Simulation summary

[r2SCAN-L] monoclinic NbMo3WAl [Cm] (remark: doubtful: it includes the strain energy of another functional's geometry): mixing enthalpy with respect to C2/m Mo4WAl and C2/m Nb4WAl = -4.521 meV atom⁻¹